Simulation summary

At the r2SCAN level, ZnSiAs2 (R3m) shows an absorptive part of the interband relative permittivity at 0.5 eV of 6.3, an absorptive part of the interband relative permittivity at 0.75 eV of 2.5, an absorptive part of the interband relative permittivity at 1 eV of 4.4, an absorptive part of the interband relative permittivity at 1.25 eV of 4.0, an absorptive part of the interband relative permittivity at 1.5 eV of 3.1 and an absorptive part of the interband relative permittivity at 2 eV of 3.9.

According to r2SCAN+U, potassium nickel phosphate (R-3) has an energy separation to the next valence band of the same spin of 0.06 eV.

According to r2SCAN, AgGa5Se4S4 (P-42m) has a mh (∥ ab) of 0.63 m₀ and a mh* along c of 44 m₀.

According to r2SCAN+U, Cu3Mn2O8 (P-1) has a C44 of 36.5 GPa, a C55 of 41.4 GPa, a C66 of 58.9 GPa, a C14 of -7.7 GPa, a C15 of 43.5 GPa and a C16 of -19.6 GPa.

At the r2SCAN level, ZrTi2Ni2Pd2As4 (Pm) shows a K0 of 142 GPa.

According to r2SCAN, Mg3Ru2ZnSn3 (P-62m) has a DOS at EF of 0.29 per eV per atom.

According to HSE06, AmSe2Cl2 (C2/m) has a theoretical band-gap energy of 1.42 eV.

At the r2SCAN level, GaSn (Pmmn) shows a bulk resistivity times mean free path along the axis where the product is largest of 17.4 ×10⁻¹⁶ Ω m².